Simulation summary

Q: What does r2SCAN+U+rVV10 shifted to the HSE06 gap give for Rb3Mo2Br9 (P6_3/mmc)?
A: The direct optical absorption onset E_onset at 1 μm⁻¹ is 3.56 eV, the calculated excess of the optical onset over the energy gap is 0.31 eV, the direct optical absorption onset E_onset at 10 μm⁻¹ is 4.20 eV, the α at 589 nm (direct transitions only) is 0.00 per μm and the photovoltaic efficiency limit of a 0.5 μm film from direct optical transitions is 1.1 %.

Q: What does r2SCAN+rVV10 give for C3H7ClN6 (C2/m)?
A: The n(C 2p) per atom summed over filled states is 1.9, the DOS-weighted average of E − E_VBM over occupied C 2p states is -6.68 eV, the n(H 1s) per atom summed over filled states is 0.5, the DOS-weighted average of E − E_VBM over occupied H 1s states is -7.51 eV, the n(N 2p) per atom summed over filled states is 4.0 and the DOS-weighted average of E − E_VBM over occupied N 2p states is -4.91 eV.

Task: estimate the HSE06 result for Li3FeHP2O8 (P-1).
Answer: calculated bandgap energy 4.33 eV

Q: What does r2SCAN give for Na2IrH5 (Pnma)?
A: The energy above the ground-state hull is 15 meV/atom, the E_coh per atom is 3.02 eV per atom, the crystal density is 4.97 g/cm^3 and the formation enthalpy with spin-orbit coupling is -0.394 eV per atom.